Simulation summary

compound & case & method & remark & adsorption energy of the intact molecule, negative when bound [eV] \\
\hline
clean Mo(110) & bis(ethylbenzene)molybdenum adsorbed on a full inhibitor layer of ethanol (bound by EtOH → C2H5O* + ½ H2; 5.9 per nm²), surface cell area 1.54 nm² & optB88-vdW//r2SCAN+rVV10 & not checked against measurements & -0.65 \\
clean Ru(0001) & tricarbonyl(1,3-cyclohexadiene)ruthenium adsorbed on a full inhibitor layer of butanal (bound by butanal → C4H7O* + ½ H2; 3.8 per nm²), surface cell area 1.57 nm² & optB88-vdW//r2SCAN+rVV10 & not checked against measurements & -0.87 \\
clean W(110) & tris(dimethylamino)(methyl)silane adsorbed, surface cell area 1.13 nm² & r2SCAN+rVV10 & - & -1.98 \\
a-Si$_{3}$N$_{4}$ with 4.3 NH$_{2}$/nm² and 4.3 NH/nm² & SiH4 adsorbed, surface cell area 1.16 nm² & HSE06-D3(BJ)//r2SCAN+rVV10 & not checked against measurements; one patch of a glass that a learned potential made; the slab has a lower form & -0.48 \\
hydroxylated m-ZrO$_{2}$(-111) slab carrying 4.5 bridging OH per nm² & butylphosphonic acid adsorbed, surface cell area 1.33 nm² & ωB97M-V//r2SCAN+rVV10 & not checked against measurements; includes a rearrangement of the surface & -2.45 \\
amorphous Ta2O5 with 4.7 OH per nm² & ethanol adsorbed, 1.27 nm² cell & ωB97M-V//r2SCAN+rVV10 & not checked against measurements; one patch of a glass that a learned potential made; the slab has a lower form & -1.25 \\
amorphous HfO2 with 6.7 OH per nm² & MoO2Cl2 adsorbed on a full inhibitor layer of butanethiol (bound by BuSH + OH* → C4H9S* + H2O; 3.3 per nm²), less one molecule per cell,, 1.19 nm² cell & r2SCAN+rVV10 & not checked against measurements; one patch of a glass that a learned potential made & -1.19 \\
OH-terminated a-Al$_{2}$O$_{3}$ (7.2 groups/nm²) following O–H* + Mo[N(CH3)2]4(g) → O–Mo[N(CH3)2]3* + HN(CH3)2(g) & H2 adsorbed, surface cell area 1.11 nm² & optB88-vdW//r2SCAN+rVV10 & not checked against measurements; a structure isn't fully relaxed; its electronic state is in doubt; one patch of a glass that a learned potential made; the precursor's own reaction is doubtful; the slab has a lower form & 0.01 \\
Si(100)-(2×1):H with one H per dimer atom & bis(ethylcyclopentadienyl)ruthenium adsorbed on a full inhibitor layer of butylphosphonic acid (bound by BuPO3H2 + H* → PC4H10O3* + H2; 5.1 per nm²), less one molecule per cell,, surface cell area 1.18 nm² & r2SCAN+rVV10 & not checked against measurements & -0.77 \\
amorphous SiO$_{2}$ with a methylated surface, used as a model of SiOCH, having 2.8 Si-CH$_{3}$ and 1.4 OH per square nanometer & tetrakis(ethylmethylamido)hafnium adsorbed, surface cell area 1.45 nm² & optB88-vdW//r2SCAN+rVV10 & not checked against measurements; one patch of a glass that a learned potential made; the slab may have a lower form & -1.39 \\
amorphous WO$_{3}$ with an OH density of 4.1 nm⁻², as a model of native W oxide & MoO2Cl2 adsorbed on a full inhibitor layer of butanethiol (bound by BuSH + OH* → C4H9S* + H2O; 4.1 per nm²), surface cell area 1.46 nm² & HSE06-D3(BJ)//r2SCAN+rVV10 & not checked against measurements; one patch of a glass that a learned potential made & -0.88 \\
clean Co(0001) & H2 adsorbed, surface cell area 0.84 nm² & RPBE//r2SCAN+rVV10 & not checked against measurements & -0.01 \\
clean (100) surface of TiN & MoO2Cl2 adsorbed on a full inhibitor layer of diethyl sulfide (bound by Et2S → C2H5S* + C2H5*; 2.2 per nm²), surface cell area 1.78 nm² & optB88-vdW//r2SCAN+rVV10 & not checked against measurements & -2.77 \\
(0001) face of 4H-SiC with a single OH on every outermost silicon & MoOCl4 adsorbed, surface cell area 0.98 nm² & HSE06-D3(BJ)//r2SCAN+rVV10 & not checked against measurements; an electron probably moves on adsorption; its electronic state is in doubt; on the hexagonally stacked one of this polytype's two terraces & -0.64 \\
a-TiO$_{2}$ with an OH site density of 4.1 sites/nm² & MoCl5 adsorbed on a full inhibitor layer of butylphosphonic acid (bound by BuPO3H2 + OH* → PC4H10O3* + H2O; 3.4 per nm²), less one molecule per cell,, surface cell area 1.46 nm² & rev-vdW-DF2//r2SCAN+rVV10 & not checked against measurements; one patch of a glass that a learned potential made; the reference layer relaxed to a lower form & -1.08 \\
clean Cu(111) & tetrakis(dimethylamido)hafnium adsorbed on a full inhibitor layer of acetylacetone (enol) (bound by Hacac → C5H7O2* + ½ H2; 2.7 per nm²), surface cell area 1.48 nm² & optB88-vdW//r2SCAN+rVV10 & not checked against measurements; includes a rearrangement of the surface; the inhibitors move aside, over an unknown barrier & -1.60 \\
clean (100) surface of TiC & HfCl4 adsorbed on a full inhibitor layer of butanethiol (bound by BuSH → C4H9S* + H*; 2.5 per nm²), less one molecule per cell,, surface cell area 1.21 nm² & rev-vdW-DF2//r2SCAN+rVV10 & not checked against measurements & -2.68 \\
clean Pt(111) & HfCl4 adsorbed on a full inhibitor layer of aniline (bound by aniline → aniline*; 1.8 per nm²), less one molecule per cell,, surface cell area 1.67 nm² & r2SCAN+rVV10 & not checked against measurements & -2.69 \\